Computed values

compound & symmetry & case & functional & remark & result \\
\hline
monoclinic HfO2 & P21/c & Zr on Hf's site next to interstitial N, charge -1, on the O site with 3 Hf at 2.04 to 2.14 Å, atom: O with 1 N at 1.51 Å, 2 Hf at 2.10 to 2.30 Å and 1 Zr at 2.19 Å, 1.5 Å from the defect & r2SCAN meta-GGA & - & O Bader charge q (ground state) -0.91 e; Δq_Bader(O) relative to the pristine bulk 0.38 e \\
hydroxyl-covered (0001) face of alpha-Al2O3 bearing 15.3 bridged OH groups per square nanometre & - & O atom (in CH3AlClO3; bonded to 2 O) of the adsorbed product of the step O-AlMeCl* + O3 → O-AlCl(CH2-OOOH)* (earlier: AlMe2Cl monomer binds at O-H and loses Me as CH4), surface coverage 0.73 nm⁻² & r²SCAN on r²SCAN+rVV10 geometries & the product may have lower forms; less sure, as electrons probably drifted into a level that the hole pulls down & Bader charge of O with the core hole (hole charge included) 0.05 e; adsorbate's uptake of Bader electrons in response to core ionisation (overstates the charge transfer) 0.13 \\